compound, space group, system, method, remark, result
AlB2N2As, P3m1, -, DFT (PBEsol), -, "near-Fermi-level density of states (DOS, window half-width ≈ 0.2 eV) 0.059 states/eV per atom"
HgCu2SiTe4, Pmn21, -, DFT (PBEsol), doubtful: the gap is so narrow that the bands may be crossed or inverted, calculated min. direct gap 0.126 eV
K2Ba2SbBi, P4mm, -, DFT-LDA, -, electron effective mass 0.21 mₑ
Os3O6Br5Cl, Fmm2, +1% uniaxial strain along [100], r2SCAN+D3(BJ), -, "near-Fermi-level density of states (DOS, window half-width ≈ 0.4 eV) 0.662 states/eV per atom; E_strain 0.774 meV/atom; longitudinal stress in uniaxial tension (+) or compression (−) 1.267 GPa"